DFT results

compound & case & functional & shortest nonbonded distance from adsorbate Hf to surface Cl [Å] & largest change in Hf-N bond length on adsorption [Å] & largest change in C-N bond length on adsorption [Å] \\
\hline
Hf(NMe2)4 adsorbed on chlorinated monoclinic HfO2(-111), with 2.3 terminal Cl and 6.9 bridging Cl per nm² & coverage 0.76 per nm², intact & r2SCAN+rVV10 & 4.03 & 0.013 & -0.010 \\